Ge2S4Se2Te [C2/m] by HSE06 (remark: doubtful: it includes the strain energy of another functional's geometry) -> energy of mixing from Ge2TeSe6 and Ge2TeS6 in the C2/m structure 19.56 meV/atom